Calculated properties

Mg₂CdZnO₄ (space group Amm2, no. 38) / MACE-MPA-0 (machine-learned potential) (remark: without LO-TO splitting) / highest zone-center phonon 565 cm-1
InGaAlN₃ (space group P2₁, no. 4) / SevenNet-l3i5 (machine-learned potential) (remark: without LO-TO splitting) / highest zone-center phonon 671 cm-1
MgAl₄ (space group P1̄, no. 2) / PBEsol (remark: without LO-TO splitting) / highest zone-center phonon 305 cm-1
GdGaO₃ (space group C2/m, no. 12) / PBEsol (remark: without LO-TO splitting) / highest zone-center phonon 648 cm-1
Li₂TaNbO₆ (space group R3̄, no. 148) / PBE (remark: without LO-TO splitting) / highest zone-center phonon 868 cm-1
MgZnSe2 (space group R3m) / PET-OMAD-S (machine-learned potential) (remark: without LO-TO splitting) / highest zone-center phonon 289 cm-1
ScCu₃In₂O₆ (space group C2/m, no. 12) / PBEsol (remark: without LO-TO splitting) / highest zone-center phonon 665 cm-1
Li₂MgAg₄Zn (space group R3̄m, no. 166) / PET-OMAD-S (machine-learned potential) (remark: without LO-TO splitting) / highest zone-center phonon 356 cm-1
NbCr₃C₄ (space group C2/m, no. 12) / PET-OMat-S (machine-learned potential) (remark: without LO-TO splitting) / highest zone-center phonon 693 cm-1
Co5Ni (space group P2/m) / SevenNet-l3i5 (machine-learned potential) (remark: without LO-TO splitting) / highest zone-center phonon 276 cm-1
ScInN2 (space group C2/m) / PBEsol (remark: without LO-TO splitting) / highest zone-center phonon 583 cm-1
Sc₃In₂N₅ (space group Immm, no. 71) / MACE-MPA-0 (machine-learned potential) (remark: without LO-TO splitting) / highest zone-center phonon 583 cm-1
CoNiB (space group Ima2, no. 46) / SevenNet-l3i5 (machine-learned potential) (remark: without LO-TO splitting) / highest zone-center phonon 531 cm-1
WMoSi₄ (space group Cmmm, no. 65) / SevenNet-0 (machine-learned potential) (remark: without LO-TO splitting) / highest zone-center phonon 362 cm-1
PtPb₄ (space group Ccce, no. 68) / PBEsol (remark: without LO-TO splitting) / highest zone-center phonon 121 cm-1
Co₂ZnSn (space group P4/mmm, no. 123) / MACE-MPA-0 (machine-learned potential) (remark: without LO-TO splitting) / highest zone-center phonon 191 cm-1